DFT results

A vacant Ti site (VTi) in rhombohedral strontium titanium oxide (SrTiO3) in R-3c was studied in r²SCAN with HSE06 band edges (remark: further charges may be stable; By its imaginary polar vibration the perfect crystal would distort at 0 K, and these numbers are for the undistorted form), where its unpaired electrons (charge +2) equals 0.00, its unpaired electrons (charge +1) equals 1 and its unpaired electrons (charge -4) equals 0.00.
Within r²SCAN with HSE06 band edges, a Si-on-Ga antisite (SiGa) in paracelsian-type Ga2O8Si2Sr (site 4e at 0.07 0.69 0.05) (remark: further charges may be stable) is found to have a unpaired electrons (charge +1) of 0.00 and a unpaired electrons (charge 0) of 1.
An O self-interstitial (O_i) in beta-pearl ash was studied in r²SCAN with HSE06 band edges, where its unpaired electrons (charge 0) equals 0.00, its unpaired electrons (charge -1) equals 1 and its unpaired electrons (charge -2) equals 0.00.
Within r²SCAN with HSE06 band edges, Mg on Ga's site in Ga7AlO12 in P-1 (site 2i at 0.28 0.04 0.04) (remark: further charges may be stable) is found to have a unpaired electrons (charge 0) of 1 and a unpaired electrons (charge -1) of 0.00.
A Ti substitutional on Nb (TiNb) in tetragonal GaNbO6Sr2 in I4/m was studied in r²SCAN with HSE06 band edges, where its unpaired electrons (charge +1) equals 0.00, its unpaired electrons (charge 0) equals 1 and its unpaired electrons (charge -1) equals 0.00.
La on Ba's site in BaSr2F6 in I4/mmm was studied in r²SCAN with HSE06 band edges (remark: further charges may be stable), where its unpaired electrons (charge +1) equals 0.00 and its unpaired electrons (charge 0) equals 1.
An O self-interstitial (O_i) in orthorhombic Ca2O3Zn in Cmc2_1 was studied in r²SCAN with HSE06 band edges, where its unpaired electrons (charge +1) equals 1, its unpaired electrons (charge 0) equals 0.00, its unpaired electrons (charge -1) equals 1 and its unpaired electrons (charge -2) equals 0.00.
A vacant Cs site (VCs) in orthorhombic CsH5N2 in Pnma was studied in r²SCAN with HSE06 band edges (remark: further charges may be stable), where its unpaired electrons (charge 0) equals 1 and its unpaired electrons (charge -1) equals 0.00.
Interstitial Mn in anatase TiO2 in I41/amd was studied in r²SCAN with HSE06 band edges (remark: further charges may be stable), where its unpaired electrons (charge +6) equals 3, its unpaired electrons (charge +5) equals 2, its unpaired electrons (charge +4) equals 3, its unpaired electrons (charge +3) equals 4 and its unpaired electrons (charge +2) equals 3.
F on O's site in scheelite LuNbO4 in I41/a was studied in r²SCAN with HSE06 band edges, where its unpaired electrons (charge +1) equals 0.00 and its unpaired electrons (charge 0) equals 1.
Within r²SCAN with HSE06 band edges, a Mn substitutional on Ga (MnGa) in triclinic As26Ga27N in P1 (site 1a at 0.7 0.38 0.38) (remark: further charges may be stable) is found to have a unpaired electrons (charge -1) of 5.
A vacant O site (VO) in monoclinic titanium niobate (TiNb2O7) in Cm (site 2a at 0.54 0 0.55) was studied in r²SCAN with HSE06 band edges (remark: further charges may be stable; By its imaginary polar vibration the perfect crystal would distort at 0 K, and these numbers are for the undistorted form), where its unpaired electrons (charge +2) equals 0.00 and its unpaired electrons (charge +1) equals 1.
A Li substitutional on Mg (LiMg) in tetragonal ordered Mg0.75Cd0.25Te in P-4m2 (site 2f at 0.5 0.5 0.25) was studied in r²SCAN+rVV10 with HSE06 band edges (remark: further charges may be stable), where its unpaired electrons (charge 0) equals 1 and its unpaired electrons (charge -1) equals 0.00.
Be on Al's site in Mg2Al2Se5 in P-3m1 was studied in r²SCAN+rVV10 with HSE06 band edges (remark: further charges may be stable), where its unpaired electrons (charge 0) equals 1 and its unpaired electrons (charge -1) equals 0.00.
Within r²SCAN with HSE06 band edges, a vacant Be site (VBe) in monoclinic AsBe2Ge2P3 in C2 is found to have a unpaired electrons (charge +2) of 0.00, a unpaired electrons (charge +1) of 1, a unpaired electrons (charge 0) of 0.00, a unpaired electrons (charge -1) of 1 and a unpaired electrons (charge -2) of 0.00.
Within r²SCAN+rVV10 with HSE06 band edges, a vacant Sr site (VSr) in orthorhombic AgLaSSe2Sr in Cmcm is found to have a unpaired electrons (charge -1) of 1 and a unpaired electrons (charge -2) of 0.00.